Computed values

crystal; symmetry; system; theory; AFM transition temperature T_N from linear-response J_ij [K]
Ca2CuO2Br2; I4/mmm; -; r²SCAN linear response, Monte Carlo; 236
Ni4FeO5; No. 12; -; r²SCAN linear response, Monte Carlo; 441
SrYFeO4; No. 51; -; r²SCAN linear response, Monte Carlo; 568
W3Mo2Cl15; No. 148; -; r²SCAN linear response, Monte Carlo; 212
quadruple perovskite DyCu3Fe4O12; No. 204; -; r²SCAN linear response, Monte Carlo; 609
Fe3NiAs4; P21/m; transition: Néel; r²SCAN linear response, Monte Carlo; 769
MgVBrCl3; No. 10; -; r²SCAN linear response, Monte Carlo; 239
VO; No. 12; -; r²SCAN linear response, Monte Carlo; 844